Q: What does r²SCAN give for La6AsPSe4 (space group C2/m)?
A: The unit cell dimension a is 22.50 Å, the b is 4.316 Å, the unit-cell edge length c is 7.492 Å, the crystallographic density D_x is 6.073 g cm⁻³, the mean nearest-neighbour (NN) spacing is 3.024 Å and the β angle of the conventional unit cell is 109.4 deg.

Q: What does r²SCAN give for Ti6Al3C2N (space group Cm)?
A: The unit cell dimension a is 5.240 Å, the b is 9.080 Å, the unit-cell edge length c is 7.073 Å, the crystallographic density D_x is 4.136 g cm⁻³, the mean nearest-neighbour (NN) spacing is 2.275 Å and the β angle of the conventional unit cell is 104.3 deg.